First-principles data

Crystal, System, Theory, Remark, Highest optical phonon frequency at Γ [cm^-1]
gamma-SrRh2As2, uniaxial [001] strain of +3.6%, CHGNet 0.3.0 (machine-learned potential), without LO-TO splitting, 201